Calculated properties

When γ-InSe (R3m) with 3.12 at.% of the Se sublattice occupied by Br (5.3×10^20 cm^-3) (bulk layered crystal, periodic array of neutral dopants, site beside 3 In (in its layer's upper half, along z), at the undoped r2SCAN+rVV10 lattice, site symmetry 3m) is calculated with r2SCAN+rVV10 (remark: not checked against measurements; another form is close in energy, and other methods may prefer it), the mean nearest-neighbor distance of Br is 2.826 Å, the displacement of Br from the lattice site is 0.10 Å and the mean nearest-neighbor distance of the replaced atom in the undoped host is 2.645 Å.